Within r2SCAN, an O atom (bonded to 2 In and 1 Ga; 2.69 Å from the defect) at interstitial H (charge -1; as H on metal; nearest metals Zn at 1.7 Å, In at 2.2 Å, In at 2.2 Å, Ga at 2.9 Å and In at 3.3 Å) in InGaZnO4 (amorphous, low density, 4.75 g/cm³) (remark: not checked against measurements; a learned potential made the glass; usually not the lowest form at this charge; includes a lasting rearrangement of the glass; without the cell's charged background, about 0.2 eV higher per unit of positive charge; with the core hole its sign may differ) is found to have an O 1s binding energy shift in the initial-state approximation, relative to the O mean in the pristine film of -0.49 eV and an initial-state ΔBE(O 1s) vs. the same atom without the defect of -0.29 eV.